First-principles data

Calculations on WCl6 adsorbed on α-quartz SiO2(0001) with 9.7 geminal silanols per nm² (coverage 0.70 per nm², intact) with HSE06-D3//r²SCAN+rVV10 (remark: the same calculation in r2SCAN+rVV10 missed its lab check) yield an energy of adsorption, negative when adsorption is favorable of -0.50 eV.
Calculations on SiH₄* on Mo(111) with optB88-vdW//rev-vdW-DF2 (remark: the same calculation in rev-vdW-DF2 missed its lab check; some starts fell apart, so it may be short-lived) yield an Ead (negative = bound) of -1.29 eV.
Calculations on the SnCl₄/m-HfO₂(1̄11) adsorption system, fluorinated surface with 18.3 fluorine atoms/nm² (not dissociated, surface concentration 0.76E14 cm-2) with rev-vdW-DF2//r²SCAN+rVV10 (remark: not checked against measurements; the surface is metastable, as it has a lower form) yield an energy of adsorption, negative when adsorption is favorable of -0.40 eV.
With r²SCAN+rVV10, we obtain for CH₂ adsorbed on Cl-terminated Si(100)-(2×1) with one Cl per dimer atom (not dissociated, surface concentration 0.85E14 cm-2) (remark: not checked against measurements; distant slab atoms move, so it may depend on the cell's size; at best metastable, as a reacted form is lower in r2SCAN+rVV10) an energy of adsorption, negative when adsorption is favorable of -1.66 eV.
With CCSD(T)-corrected RPA+rSE//r²SCAN+rVV10, we obtain for SiMe3Cl adsorbed on amorphous Si3N4 with 4.3 NH2 and 4.3 NH per nm² (not dissociated, surface concentration 0.86E14 cm-2) (remark: not checked against measurements; one small patch, and a learned potential made the glass; the surface is metastable, as it has a lower form) an energy of adsorption, negative when adsorption is favorable of -0.47 eV.
Calculations on C₂H₂ on N-precovered Rh(111) (4.0 N/nm²) (A = 1.01 nm²) with rev-vdW-DF2 (remark: this method missed its lab check on clean surfaces) yield an Ead (negative = bound) of -2.58 eV and a shift in adsorption energy vs. the clean surface (positive if weaker) of 0.28 eV.
With HSE06-D3//r²SCAN+rVV10, we obtain for adsorbed HCHO on hydroxylated anatase-TiO₂(001), 4.7 terminal OH/nm² (not dissociated, surface concentration 0.78E14 cm-2) (remark: not checked against measurements; the real surface's reconstruction is left out; at best metastable, as a reacted form is lower in r2SCAN+rVV10) an energy of adsorption, negative when adsorption is favorable of -0.55 eV.
With ωB97M-V//r²SCAN+rVV10, we obtain for adsorbed H₂S on a hydroxylated α-Al₂O₃(0001) slab with 5.1 terminal OH and 5.1 bridging OH per square nanometre (not dissociated, surface concentration 0.73E14 cm-2) (remark: not checked against measurements) an energy of adsorption, negative when adsorption is favorable of -0.41 eV.